InGa3Sb3As (R3m), -3% uniaxial strain along [11-20], other dimensions held; r2SCAN meta-GGA; average nearest-neighbor distance 2.574 Å; minimum distance from Ga to its nearest neighbors 2.443 Å; longest Ga bond length in the first coordination shell 2.640 Å
InSe (C2/m, No. 12), (100) biaxial strain, ε$_∥$ = -1.5%, ε$_⊥$ = 0; HSE06+D3; average nearest-neighbor distance 2.650 Å; minimum distance from Se to its nearest neighbors 2.650 Å; longest Se bond length in the first coordination shell 2.673 Å
Mg$_4$ZnCdO$_6$ (C2, No. 5), [010] axis strained by +2%, remaining dimensions unchanged; HSE06 hybrid DFT; average nearest-neighbor distance 2.092 Å; minimum distance from Cd to its nearest neighbors 2.272 Å; longest Cd bond length in the first coordination shell 2.300 Å
K$_2$NiCl$_5$ (I4mm, No. 107), keeping the Rb$_2$NiCl$_5$ lattice; r2SCAN meta-GGA; average nearest-neighbor distance 2.522 Å; average K-site bond length (10 nearest neighbors) 3.470 Å